Q: What does BEEF-vdW give for TaNb2SiGe [Pmc21]?
A: The average DOS within approximately ±0.4 eV of the Fermi level is 0.552 states/eV per atom.

Task: estimate the r²SCAN result for Ti2NbCo4Ge4 [Immm] (+1.5% biaxial strain in the (010) plane).
Answer: average DOS within approximately ±0.4 eV of the Fermi level 0.708 states/eV per atom, energy relative to the unstrained structure 6.368 meV/atom and mean in-plane stress σ∥ (positive = tensile) 4.915 GPa

Task: estimate the r²SCAN result for ScTi5N6 [C2/m] (at 4 GPa).
Answer: average DOS within approximately ±0.4 eV of the Fermi level 0.373 states/eV per atom

Q: What does GGA-PBEsol give for Ta6Co5Cu [Immm]?
A: The average DOS within approximately ±0.4 eV of the Fermi level is 0.988 states/eV per atom, the spin polarization ratio near the Fermi energy is -0.09 % and the maximum site-projected spin moment is 1.323 μ_B.